compound, case, theory, remark, ¹⁷O quadrupole coupling constant (C_Q) [MHz]
amorphous InGaZnO4 with a low mass density of 5.53 g cm⁻³, "O atom (bonded to 1 Ga and 3 Zn; to 1 Ga and 2 Zn without the defect; 2.98 Å from the defect) at interstitial H (charge -1; as a hydroxyl; nearest metals Zn at 2.3 Å, In at 2.6 Å, Zn at 2.9 Å, In at 2.9 Å and Ga at 2.9 Å)", HSE06 on r2SCAN geometries, "such values missed their lab check; a learned potential made the glass; metals trap two of the electrons, and in HSE06 such forms are almost never as stable as charge +1", 2.85